Simulation summary

Formula	Space group	Method	Result
Tl2U3S8	C2/m	r2SCAN+rVV10	degree of spin polarization of the current 100 %
Li₂ScAsSe₄	#10	r²SCAN	minimum As–Se interatomic distance 2.69 Å; minimum Sc–Se interatomic distance 2.71 Å; minimum Li–Se interatomic distance 2.78 Å
Ni₆GeTe₂	#107	r²SCAN	average Bader volume of Ni 11.4 Å³; average Bader volume of Ge 12.9 Å³; average Bader volume of Te 24.2 Å³
Fr₂PaCl₆	#164	r2SCAN+rVV10	magnetization M 0.11 μB per atom
Pb9(ClO4)2F16	R-3	r2SCAN+rVV10	shear modulus 16.1 GPa; Young's modulus of elasticity 43.4 GPa; ν 0.35; density ρ 6.90 g/cm³; incompressibility K 47.1 GPa; universal elastic anisotropy index 0.44
Cs3GeCl7	P4/mbm	HSE06	calculated minimum direct energy gap 3.50 eV; calculated SOC-corrected band gap 3.47 eV
BiSb	#44	r2SCAN+rVV10	interband ε2 at 0.5 eV 174; interband ε2 at 0.75 eV 108; interband ε2 at 1 eV 87; interband ε2 at 1.25 eV 61; interband ε2 at 1.5 eV 49; interband ε2 at 2 eV 48
Na4CeAc3S8	R-3m	r2SCAN+rVV10	minimum Ce–S interatomic distance 2.89 Å; minimum Ac–S interatomic distance 2.97 Å; minimum Na–S interatomic distance 2.98 Å